Calculated properties

## Al (Fm-3m), Zr randomly substituted for Al, c = 5.8/100 per lattice site
r2SCAN on PBEsol geometries results
density of states at the Fermi level: 0.40 states/(eV atom)